Task: estimate the SevenNet-0 (machine-learned potential) result for MgZnO2 (space group Cm) (Cm order with 44% unlike pairs).
Answer: energy difference ΔE with respect to the Cm arrangement having 56% dissimilar-atom pairs -0.755 meV atom⁻¹

Q: What does DFT-PBE give for ordered Ga₀.₅Al₀.₅N (space group Cm) (Cm configuration, 50% heteroatomic pairs)?
A: The energy difference ΔE with respect to the Cm arrangement having 56% dissimilar-atom pairs is 0.770 meV atom⁻¹.